r2SCAN+rVV10 gives the band of the Si-O stretch of OH bonded to Si (mixed with the motion of the slab's own bonds; 3 modes per cell) at the reacting site before the step O-H* + Si(nPr)(OMe)3 → O-Si(nPr)(OMe)2* + MeOH on amorphous SiO2 surface with 4.1 OH groups per nm² (1.5 nm² surface cell) (remark: one small patch, and a learned potential made the glass; less sure, as it couples to atoms that were held) a band composition (share of the assigned motion) of 67 %.